ordered W0.5Mo0.5O2, 2D slab
functional: GGA-PBEsol
cell length a: 2.808 Å
b: 4.863 Å
average nearest-neighbor distance: 2.025 Å
thickness d from the bottommost to the topmost atom: 2.451 Å
mean interatomic distance between molybdenum and its 6 nearest neighbouring atoms: 2.038 Å

ordered In0.5Al0.5P0.5As0.5 (P3m1)
functional: r²SCAN
cell length a: 4.082 Å
lattice parameter c: 20.19 Å

InGa2PAs2 (P3m1), Si substituting for Ga (next to 1 As and 3 P), 12.5% Si
functional: GGA-PBE
cell length a: 4.119 Å
lattice parameter c: 10.08 Å
average bond length at the dopant site (4 nearest neighbors): 2.392 Å
relative change in volume per atom: 0.127 %

HfTiCN (R3m), Zr-for-Hf substitution (ZrHf) (next to 6 N), 25% Zr-doped
functional: GGA-PBEsol
cell length a: 3.134 Å
lattice parameter c: 30.42 Å
average bond length at the dopant site (6 nearest neighbors): 2.246 Å
relative change in volume per atom: 0.439 %